Crystal	Symmetry	System	Functional	Remark	Result
Al₂O₃ (aluminium oxide)	R-3c	corundum prototype, [0001] tensile test, uniaxial stress state	DFT (PBEsol)	the same calculation in r2SCAN missed its lab check; in r2SCAN an instability sets in before the peak	theoretical tensile strength, taken at the first true-stress peak 63.6 GPa
Si (elemental silicon)	Fd-3m	ordered alloy with Sn on 1 of 16 Si sites, Si₁₅Sn (F-43m), uncharged cell, stretched in the [111] direction with all other strains free to relax	HSE06 on r2SCAN geometries	not checked against measurements; a rough estimate, from a coarse k-mesh; earlier instabilities weren't tested	estimated ideal tensile strength σ_ideal at the r2SCAN peak-stress strain 20.8 GPa
AlN (aluminium nitride)	P6₃mc	ordered alloy with Y on 1 of 4 Al sites, wurtzite, charge-neutral Al₃YN₄ supercell, space group P3m1, Y occupying entire (0001) planes, uniaxial tension along [0001], other stress components relaxed	DFT (PBEsol)	not checked against measurements; earlier instabilities weren't tested	theoretical tensile strength, taken at the first true-stress peak 30.6 GPa; critical engineering strain ε_c at peak tensile stress 15 %; relative change in theoretical tensile strength σ_th vs. the pure host -25.5 %
GaAs (gallium(III) arsenide)	F-43m	ordered alloy with C on 1 of 8 Ga sites, Ga₇CAs₈ (F-43m), uncharged cell, stretched in the [111] direction with all other strains free to relax	RPBE	not checked against measurements; the functionals may not fail in the same way; earlier instabilities weren't tested; the crystal gives way abruptly	theoretical tensile strength, taken at the first true-stress peak 4.63 GPa; critical engineering strain ε_c at peak tensile stress 8.1 %
GaN (gallium(III) nitride)	P6₃mc	wurtzite-type, uniaxial tension along [0001] superimposed on a constant 4 GPa hydrostatic pressure, other stresses relaxed, stress and strain excluding the hydrostatic preload	DFT (PBEsol)	not checked against measurements	theoretical tensile strength, taken at the first true-stress peak 38.6 GPa; critical engineering strain ε_c at peak tensile stress 15 %
Σ = 5 (210) symmetric tilt boundary about [001] in fcc copper decorated with substitutional antimony	-	antimony at an areal density of one atom per 0.14 nm² of interface, tensile loading normal to the interface at 0 K, no transverse strain allowed, 30-site bicrystal with a minimum width of 3.6 Å and interfaces 12 Å apart	DFT (PBEsol)	not checked against measurements; usually a few % past an instability	maximum normal stress in a first-principles tensile test 15.1 GPa
TiSi2	Fddd	C54 structure, axes b < a < c, in tension along [100], other stresses relaxed	RPBE	the same calculation in r2SCAN missed its lab check	theoretical tensile strength, taken at the first true-stress peak 19.3 GPa
GeTe (germanium monotelluride)	R3m	polar rhombohedral structure, in tension along [10-10], other stresses relaxed	r2SCAN meta-GGA	this method missed its lab check; the functionals may not fail in the same way; the crystal gives way abruptly	theoretical tensile strength, taken at the first true-stress peak 1.09 GPa
W (wolfram)	Im-3m	tensile loading in the [110] direction, uniaxial stress state	RPBE	the same calculation in r2SCAN missed its lab check; in r2SCAN an instability sets in before the peak	theoretical tensile strength, taken at the first true-stress peak 48.0 GPa
SiO2	P3121	α-quartz structure, in tension along [0001], other stresses relaxed	DFT (PBEsol)	the same calculation in r2SCAN missed its lab check; in r2SCAN an instability sets in before the peak	theoretical tensile strength, taken at the first true-stress peak 72.9 GPa
InP (indium(III) phosphide)	F-43m	uniaxial tension along [100] superimposed on a constant hydrostatic tensile stress of 2 GPa, other stress components relaxed, stress and strain relative to the hydrostatic state	DFT (PBEsol)	not checked against measurements	theoretical tensile strength, taken at the first true-stress peak 16.8 GPa; critical engineering strain ε_c at peak tensile stress 32.5 %
InAs (indium(III) arsenide)	F-43m	tensile loading in the [110] direction, uniaxial stress state	DFT (PBEsol)	the same calculation in r2SCAN missed its lab check	theoretical tensile strength, taken at the first true-stress peak 8.06 GPa
TaN	P-6m2	WC-type structure, under a constant hydrostatic pressure of 4 GPa, in tension along [2-1-10], other stresses relaxed, stress and strain counted from the hydrostatic state	r2SCAN meta-GGA	not checked against measurements	theoretical tensile strength, taken at the first true-stress peak 69.1 GPa; critical engineering strain ε_c at peak tensile stress 25 %
Σ = 5 (210) symmetric tilt boundary about [001] in fcc aluminum decorated with substitutional bismuth	-	bismuth at an areal density of one atom per 0.18 nm² of interface, tensile loading normal to the interface at 0 K, no transverse strain allowed, 32-site bicrystal with a minimum width of 4.0 Å and interfaces 15 Å apart	RPBE	not checked against measurements; usually a few % past an instability	maximum normal stress in a first-principles tensile test 4.9 GPa
TiN	Fm-3m	in tension along [100], other stresses relaxed	RPBE	the same calculation in r2SCAN missed its lab check; in r2SCAN an instability sets in before the peak	theoretical tensile strength, taken at the first true-stress peak 28.4 GPa
Si3N4	P63/m	β-Si3N4-type structure, in tension along [2-1-10], other stresses relaxed	RPBE	the same calculation in r2SCAN missed its lab check	theoretical tensile strength, taken at the first true-stress peak 51.9 GPa
LiNbO₃ (LN)	R3c	LiNbO₃-type phase, stretched in the [2-1-10] direction under uniaxial stress conditions	HSE06 on r2SCAN geometries	the same calculation in r2SCAN missed its lab check	estimated ideal tensile strength σ_ideal at the r2SCAN peak-stress strain 8.98 GPa
Ge (germanium)	Fd-3m	relaxed [100] tensile loading at a fixed hydrostatic pressure of 4 GPa, with the pressurized crystal as the stress and strain reference	DFT (PBEsol)	not checked against measurements	theoretical tensile strength, taken at the first true-stress peak 17.1 GPa; critical engineering strain ε_c at peak tensile stress 22.5 %
Mo (molybdenum)	Im-3m	tensile loading in the [110] direction, uniaxial stress state	r2SCAN meta-GGA	this method missed its lab check; in r2SCAN an instability sets in before the peak	theoretical tensile strength, taken at the first true-stress peak 43.9 GPa; σ_ideal/E 0.149
C	Fd-3m	in tension along [210], other stresses relaxed	HSE06 on r2SCAN geometries	the same calculation in r2SCAN missed its lab check; in r2SCAN an instability sets in before the peak	estimated ideal tensile strength σ_ideal at the r2SCAN peak-stress strain 143.4 GPa